Computed values

We ran r2SCAN on V₃MoRu₂ in Cmmm and found that its mean imaginary dielectric constant ε₂ due to interband transitions at wavelengths of 800 to 2500 nm is 61.
We ran r2SCAN on K₂Li(NH₂)₃ in P4₂/m and found that its r2SCAN band gap without spin-orbit coupling is 2.70 eV.
When Cr₂O₃ in R-3 is calculated with HSE06, the calculated band gap E_g is 3.94 eV. In experiments on Cr2O3 (R-3c), the band gap is 3.35 eV.
When Ba₂Ag₄SbAs₃ in P-4m2 is calculated with r2SCAN, the ε_2^inter(0.5 eV) is 37, the ε_2^inter(0.75 eV) is 18, the ε_2^inter(1 eV) is 9.8, the ε_2^inter(1.25 eV) is 6.5, the ε_2^inter(1.5 eV) is 4.6 and the ε_2^inter(2 eV) is 5.1.
We ran r²SCAN shifted to the HSE06 gap on MgCd3O4 in P-43m and found that its n(0) is 2.05, its clamped-ion dielectric permittivity ε(∞) is 4.19, its n at 589 nm is 2.30, its direct absorption onset at α = 1 μm⁻¹ is 1.84 eV, its calculated E_onset − E_g is 0.01 eV and its direct absorption onset at α = 10 μm⁻¹ is 2.40 eV.
When Sr₂CaWO₆ in C2/m is calculated with r²SCAN shifted to the HSE06 gap, the direct absorption onset at α = 1 μm⁻¹ is 4.87 eV, the calculated E_onset − E_g is 0.33 eV, the direct absorption onset at α = 10 μm⁻¹ is 5.04 eV, the coefficient of direct absorption for 589 nm light is 0.00 per μm and the η_max of an ideal 0.5 μm thick solar cell (direct transitions only) is 0.0 %.
When the 189Os Mössbauer spectrum of Li2SrOs2O7 in I4/mmm is calculated with r2SCAN, the Os Mössbauer isomer shift with respect to the ¹⁸⁹Ir source is 0.09 mm/s.
When Ca₃Mg₄ in P6₃/m is calculated with r2SCAN, the mean atomic volume is 30.5 Å³ per atom.
We ran r2SCAN on the 237Np Mössbauer parameters of NpV₂PoO₈ in Cm and found that its Np isomer shift relative to NpAl₂ is 19 mm/s.
When HgWO₄ in C2/c is calculated with r2SCAN, the m_e* (DOS) is 1.7 m_e, the effective density of states for electrons at room temperature is 5.6e+19 cm⁻³, the energy offset of the second conduction band from the first is 0.10 eV, the effective mass of a hole (m*_h) is 1.3 m_e, the m_dh* is 2.5 m_e and the N_v at room temperature is 9.7e+19 cm⁻³.
When Y2CoP in P21/m is calculated with r2SCAN, the magnetization M is 0.00 μB per atom.
We ran r2SCAN on La₃Ag₄Zn₂ in C2/m and found that its shear modulus G is 18.5 GPa, its tensile modulus is 50.2 GPa, its Poisson's ratio σ is 0.36, its density is 7.54 g/cm³, its hydrostatic bulk modulus is 52.0 GPa and its universal anisotropy factor A_U is 0.54.
We ran r2SCAN on TaRh2 in Pnma and found that its mean atomic volume is 15.1 Å³ per atom.
When garnet-type Na₃Li₃Cr₂F₁₂ is calculated with r²SCAN+U shifted to the HSE06 gap, the direct absorption onset at α = 10 μm⁻¹ is 8.66 eV, the coefficient of direct absorption for 589 nm light is 0.00 per μm and the η_max of an ideal 0.5 μm thick solar cell (direct transitions only) is 0.0 %.
We ran r²SCAN+U on GaCrIrO₆ in P4₂nm and found that its magnetization M is 0.00 μB per atom.
When Ba₂AcIrO₆ in C2/m is calculated with r²SCAN shifted to the HSE06 gap, the refractive index at 589 nm at 17° to the c axis is 2.36, the n_b(589 nm) is 2.39 and the n(589 nm) at 52° from the a axis is 2.62.
When Hf6C2ON3 in C2/m is calculated with r2SCAN, the ρλ along the worst axis is 21.6 ×10⁻¹⁶ Ω m².
We ran r²SCAN+rVV10 on C₅H₈ClN₃ in C2/m and found that its 44 component of the elastic stiffness tensor in Voigt notation is 4.2 GPa, its 55 component of the elastic stiffness tensor in Voigt notation is 7.2 GPa, its 66 component of the elastic stiffness tensor in Voigt notation is 3.1 GPa, its 15 component of the elastic stiffness tensor in Voigt notation is 4.1 GPa, its 25 component of the elastic stiffness tensor in Voigt notation is 1.7 GPa and its 35 component of the elastic stiffness tensor in Voigt notation is -1.8 GPa.
We ran r2SCAN on DyRhSn in P-62m and found that its tin 5p occupation number per atom is 2.7 and its band center ε_5p − E_F of occupied Sn states is -2.80 eV.
When BaRh₆As₄ in P-6m2 is calculated with r2SCAN, the mean Bader atomic volume of barium is 21.0 Å^3, the mean Bader atomic volume of rhodium is 16.1 Å^3 and the mean Bader atomic volume of arsenic is 15.4 Å^3.
When Y₆RuSe₅ in C2/m is calculated with r2SCAN, the Ru-site V_zz is -6.41 ×10²¹ V/m², the asymmetry parameter of the electric field gradient at Ru is 0.28, the modulus of the ruthenium nuclear quadrupole coupling e²Qq/h is 71.3 MHz and the highest-frequency Ru NQR line is 21.1 MHz.
We ran r2SCAN on Cu₃Ag in R-3m and found that its ΔE_f is 0.12 eV atom⁻¹.
When Na2TiS3 in C2/m is calculated with r2SCAN, the formation energy relative to the convex hull is 0.0 meV per atom, the energy of cohesion is 4.12 eV atom⁻¹ and the density is 2.70 g/cm³.
We ran r²SCAN+rVV10 on Cs₂GeTe₂S in C2/m and found that its Bader partial charge averaged over Cs sites is 0.79 e, its Bader partial charge averaged over Ge sites is 0.86 e, its Bader partial charge averaged over Te sites is -0.75 e and its Bader partial charge averaged over S sites is -0.94 e.
We ran r2SCAN on MoRhPt₆ in C2/m and found that its Bader partial charge averaged over Mo sites is 1.32 e, its Bader partial charge averaged over Rh sites is 0.23 e and its Bader partial charge averaged over Pt sites is -0.26 e.
We ran r2SCAN on Ca₃Pd₄P₄ in Immm and found that its reflectance at 450 nm is 36 %, its reflectance at 550 nm is 37 %, its reflectance at 633 nm is 41 % and its reflectance at 650 nm is 41 %.
When Ni₂S in C2/c is calculated with r2SCAN, the ε_2^inter(3 eV) is 13 and the ε_2^inter(5 eV) is 3.8.
We ran r2SCAN on Ba₇Nb₄MoO₂₀ in P3m1 and found that its Bader partial charge averaged over Ba sites is 1.62 e, its Bader partial charge averaged over Nb sites is 2.75 e, its Bader partial charge averaged over Mo sites is 2.66 e and its Bader partial charge averaged over O sites is -1.25 e.
When Y2ScPt9 in P4/mmm is calculated with r2SCAN, the reflectance at 450 nm is 65 %, the reflectance at 550 nm is 60 %, the reflectance at 633 nm is 52 % and the reflectance at 650 nm is 51 %.
When SrMnAl9 in P63/mmc is calculated with r2SCAN, the Mn–Al nearest-neighbor distance is 2.49 Å and the Sr–Al nearest-neighbor distance is 3.32 Å.
We ran r2SCAN on Cr₅Rh₆Sn in Immm and found that its free-carrier plasma frequency is 3.11 eV, its rms band velocity at the Fermi level is 2.54 ×10⁵ m/s, its bulk resistivity × electron mean free path is 13.9 ×10⁻¹⁶ Ω m², its minimum plasma frequency is 2.82 eV, its highest plasma frequency ω_p in any direction is 3.41 eV and its ρλ along the most favorable axis is 11.4 ×10⁻¹⁶ Ω m².
When LaCo2Sb2 in I4/mmm is calculated with r2SCAN, the Co spin moment magnitude (with SOC) is 1.10 μ_B.